Calculated properties

cobalt at the coincidence-lattice interface of iridium (111) with the aluminum-terminated (0001) face of α-phase Al2O3, most stable solute position, Γ = 1/0.77 atoms/nm², 3:1 interface supercell, twisted by 30°, Al2O3 lattice strained -1.1% and -1.1%
functional: DFT (r2SCAN)
remark: an idealized interface, with no sites tried inside the Al2O3
r_min(Co–Ir) measured from the solute: 2.65 Å
Co solute charge from Bader analysis: 0.67 e
on-site moment of the Co solute by Hirshfeld population analysis: 2.07 μ_B
V_Vor(Co solute): 13.6 Å^3